Simulation summary

Task: estimate the r²SCAN result for GaCr4 [R-3m] (temperature: 300) (remark: without scattering by spins).
Answer: lattice thermal conductivity along the most conductive direction at 300 K (BTE, r2SCAN) 24.40 W/m·K, isotope-pure κ_ph at T = 300 K, averaged over directions (BTE, r2SCAN) 27.20 W/m·K, r2SCAN phonon thermal conductivity in the a direction at 300 K from Boltzmann transport theory 24.40 W/m·K, BTE-calculated b-direction phonon thermal conductivity κ_ph at 300 K in r2SCAN 24.40 W/m·K and lattice thermal conductivity along [001] at 300 K obtained by solving the BTE with r2SCAN force constants 23.36 W/m·K

Task: estimate the r²SCAN+rVV10 result for CuSbTe [C2/m].
Answer: average volume per atom 27.9 Å3/atom

Q: What does HSE06 give for GeB2O5 [P1]?
A: The net spin moment is 0.00 μB/atom.

Q: What does r²SCAN+rVV10 give for In2TeO5 [P-1]?
A: The ρ_calc is 6.02 g cm⁻³ and the energy of cohesion is 4.30 eV per atom.